Within r²SCAN+D3(BJ), Na3LiC2O6 (Cm) (remark: doubtful: it includes the strain energy of another functional's geometry) is found to have a ΔH_f of -1.89 eV/atom.

Within DFT-PBE, vacancy-ordered double perovskite Cs₂TeBr₆ is found to have a ΔH_f of -1.20 eV/atom.

A 2D sheet of HfSrTe₆ (Amm2, no. 38) (1 layer) was studied in PBE+D3(BJ), where its ΔH_f equals -0.57 eV/atom.

Within PET-OMat-S (machine-learned potential), CdK₄AsP (R3m, no. 160) is found to have a ΔH_f of -0.40 eV/atom.

A sheet of Ga4Te2SeS was studied in revPBE+D3 (remark: doubtful: it includes the strain energy of another functional's geometry), where its ΔH_f equals -0.41 eV/atom.

A 2D sheet of SnCuO₂ (P4mm, no. 99) (1 layer) was studied in DFT (LDA), where its ΔH_f equals -0.87 eV/atom.

NbTiSi₄ (Amm2, no. 38) was studied in PET-OMat-S (machine-learned potential), where its ΔH_f equals -0.50 eV/atom.

Within PBE+D3(BJ), SnSSe (Cm, no. 8) is found to have a ΔH_f of -0.46 eV/atom.